Relaxed structures from a DFT study of Ru (Fm-3m); in tension along [211]

They can include metastable forms, forms that only their symmetry keeps from distorting, and reference structures, such as a clean host or a free molecule. Many lattices were held, and may come from another functional.

The crystal (Ru), relaxed in r2SCAN with its tensile strain held at 10% and its other strains free:
{"group": "C2/m", "cell": {"a": 4.686, "b": 2.613, "c": 2.688, "beta": 119.56}, "sites": [["Ru", "2a", 0, 0, 0]]}

The crystal (Ru), relaxed in r2SCAN with its tensile strain held at 12.5% and its other strains free:
{"group": "C2/m", "cell": {"a": 4.697, "b": 2.602, "c": 2.693, "beta": 118.16}, "sites": [["Ru", "2a", 0, 0, 0]]}

The crystal (Ru), relaxed in r2SCAN with its tensile strain held at 15% and its other strains free:
{"group": "C2/m", "cell": {"a": 4.709, "b": 2.592, "c": 2.696, "beta": 116.71}, "sites": [["Ru", "2a", 0, 0, 0]]}

The crystal (Ru), relaxed in r2SCAN with its tensile strain held at 17.5% and its other strains free:
{"group": "C2/m", "cell": {"a": 4.716, "b": 2.582, "c": 2.699, "beta": 115.25}, "sites": [["Ru", "2a", 0, 0, 0]]}

The crystal (Ru), relaxed in r2SCAN with its tensile strain held at 20% and its other strains free:
{"group": "C2/m", "cell": {"a": 4.723, "b": 2.573, "c": 2.701, "beta": 113.75}, "sites": [["Ru", "2a", 0, 0, 0]]}

The crystal (Ru), relaxed in r2SCAN with its tensile strain held at 22.5% and its other strains free:
{"group": "C2/m", "cell": {"a": 4.737, "b": 2.564, "c": 2.678, "beta": 111.85}, "sites": [["Ru", "2a", 0, 0, 0]]}

The crystal (Ru), relaxed in r2SCAN with its tensile strain held at 21.25% and its other strains free:
{"group": "C2/m", "cell": {"a": 4.728, "b": 2.567, "c": 2.697, "beta": 112.92}, "sites": [["Ru", "2a", 0, 0, 0]]}

The crystal (Ru), relaxed in r2SCAN with its tensile strain held at 18.96% and its other strains free:
{"group": "C2/m", "cell": {"a": 4.721, "b": 2.576, "c": 2.699, "beta": 114.35}, "sites": [["Ru", "2a", 0, 0, 0]]}

The crystal (Ru), relaxed in PBEsol with its tensile strain held at 10% and its other strains free:
{"group": "C2/m", "cell": {"a": 4.664, "b": 2.603, "c": 2.677, "beta": 119.55}, "sites": [["Ru", "2a", 0, 0, 0]]}

The crystal (Ru), relaxed in PBEsol with its tensile strain held at 12.5% and its other strains free:
{"group": "C2/m", "cell": {"a": 4.675, "b": 2.593, "c": 2.681, "beta": 118.14}, "sites": [["Ru", "2a", 0, 0, 0]]}

The crystal (Ru), relaxed in PBEsol with its tensile strain held at 15% and its other strains free:
{"group": "C2/m", "cell": {"a": 4.686, "b": 2.583, "c": 2.684, "beta": 116.69}, "sites": [["Ru", "2a", 0, 0, 0]]}

The crystal (Ru), relaxed in PBEsol with its tensile strain held at 17.5% and its other strains free:
{"group": "C2/m", "cell": {"a": 4.692, "b": 2.574, "c": 2.688, "beta": 115.22}, "sites": [["Ru", "2a", 0, 0, 0]]}

The crystal (Ru), relaxed in PBEsol with its tensile strain held at 22.5% and its other strains free:
{"group": "C2/m", "cell": {"a": 4.712, "b": 2.556, "c": 2.667, "beta": 111.81}, "sites": [["Ru", "2a", 0, 0, 0]]}

The crystal (Ru), relaxed in PBEsol with its tensile strain held at 21.25% and its other strains free:
{"group": "C2/m", "cell": {"a": 4.704, "b": 2.559, "c": 2.685, "beta": 112.87}, "sites": [["Ru", "2a", 0, 0, 0]]}

The crystal (Ru), relaxed in PBEsol with its tensile strain held at 20% and its other strains free:
{"group": "C2/m", "cell": {"a": 4.7, "b": 2.564, "c": 2.685, "beta": 113.65}, "sites": [["Ru", "2a", 0, 0, 0]]}

The crystal (Ru), relaxed in RPBE with its tensile strain held at 7.5% and its other strains free:
{"group": "C2/m", "cell": {"a": 4.73, "b": 2.658, "c": 2.714, "beta": 120.98}, "sites": [["Ru", "2a", 0, 0, 0]]}

The crystal (Ru), relaxed in RPBE with its tensile strain held at 10% and its other strains free:
{"group": "C2/m", "cell": {"a": 4.736, "b": 2.647, "c": 2.724, "beta": 119.61}, "sites": [["Ru", "2a", 0, 0, 0]]}

The crystal (Ru), relaxed in RPBE with its tensile strain held at 12.5% and its other strains free:
{"group": "C2/m", "cell": {"a": 4.75, "b": 2.636, "c": 2.728, "beta": 118.21}, "sites": [["Ru", "2a", 0, 0, 0]]}

The crystal (Ru), relaxed in RPBE with its tensile strain held at 15% and its other strains free:
{"group": "C2/m", "cell": {"a": 4.762, "b": 2.626, "c": 2.731, "beta": 116.77}, "sites": [["Ru", "2a", 0, 0, 0]]}

The crystal (Ru), relaxed in RPBE with its tensile strain held at 17.5% and its other strains free:
{"group": "C2/m", "cell": {"a": 4.769, "b": 2.617, "c": 2.735, "beta": 115.31}, "sites": [["Ru", "2a", 0, 0, 0]]}

The crystal (Ru), relaxed in RPBE with its tensile strain held at 22.5% and its other strains free:
{"group": "C2/m", "cell": {"a": 4.788, "b": 2.598, "c": 2.72, "beta": 111.99}, "sites": [["Ru", "2a", 0, 0, 0]]}

The crystal (Ru), relaxed in RPBE with its tensile strain held at 21.25% and its other strains free:
{"group": "C2/m", "cell": {"a": 4.78, "b": 2.602, "c": 2.736, "beta": 113.02}, "sites": [["Ru", "2a", 0, 0, 0]]}

The crystal (Ru), relaxed in RPBE with its tensile strain held at 20% and its other strains free:
{"group": "C2/m", "cell": {"a": 4.777, "b": 2.607, "c": 2.735, "beta": 113.77}, "sites": [["Ru", "2a", 0, 0, 0]]}
